Simulation summary

LaPa3N6 (P21/m); DFT-r2SCAN; number of 5d electrons per lanthanum atom in filled states: 1.4; La 5d-band center vs. VBM (occupied states): -2.00 eV; number of 4f electrons per lanthanum atom in filled states: 0.2; La 4f-band center vs. VBM (occupied states): -1.27 eV; number of 6d electrons per protactinium atom in filled states: 1.9; Pa 6d-band center vs. VBM (occupied states): -2.90 eV
Ti₃MnS₈ (R3̄m, #166); r²SCAN+rVV10; number of 3d electrons per manganese atom in filled states: 5.3; band center ε_3d − E_F of occupied Mn states: -3.81 eV; number of 3d electrons per titanium atom in filled states: 2.6; number of 3p electrons per sulfur atom in filled states: 4.5; band center ε_3p − E_F of occupied S states: -3.11 eV
Sc4InSe6 (Cmcm); DFT-r2SCAN; number of 3d electrons per scandium atom in filled states: 1.7; number of 5s electrons per indium atom in filled states: 1.8; band center ε_5s − E_F of occupied In states: -3.42 eV; number of 5p electrons per indium atom in filled states: 1.1; number of 4p electrons per selenium atom in filled states: 4.7; band center ε_4p − E_F of occupied Se states: -4.02 eV
GaAu₂BaSi (P4/nmm, #129); DFT-r2SCAN; number of 4p electrons per gallium atom in filled states: 2.4; band center ε_4p − E_F of occupied Ga states: -2.93 eV; number of 3p electrons per silicon atom in filled states: 3.3; band center ε_3p − E_F of occupied Si states: -3.07 eV
Al₄PtBaGe₂ (R3̄m, #166); DFT-r2SCAN; number of 5p electrons per barium atom in filled states: 5.9; band center ε_5p − E_F of occupied Ba states: -13.62 eV; number of 5d electrons per platinum atom in filled states: 9.1; band center ε_5d − E_F of occupied Pt states: -4.39 eV; number of 3p electrons per aluminum atom in filled states: 2.0; band center ε_3p − E_F of occupied Al states: -3.86 eV
Ni₂CdK₃F₉ (P3̄m1, #164); r²SCAN+U; number of 2p electrons per fluorine atom in filled states: 5.8; F 2p-band center vs. VBM (occupied states): -2.42 eV
FeB-type hafnium monosilicide; DFT-r2SCAN; number of 5d electrons per hafnium atom in filled states: 3.3; band center ε_5d − E_F of occupied Hf states: -2.77 eV; number of 3p electrons per silicon atom in filled states: 2.9; band center ε_3p − E_F of occupied Si states: -4.17 eV
Zn₅Ag₄Pt (P4/mmm, #123); DFT-r2SCAN; number of 5d electrons per platinum atom in filled states: 9.3; band center ε_5d − E_F of occupied Pt states: -3.76 eV; number of 4d electrons per silver atom in filled states: 9.9; band center ε_4d − E_F of occupied Ag states: -5.45 eV; number of 3d electrons per zinc atom in filled states: 10; band center ε_3d − E_F of occupied Zn states: -7.84 eV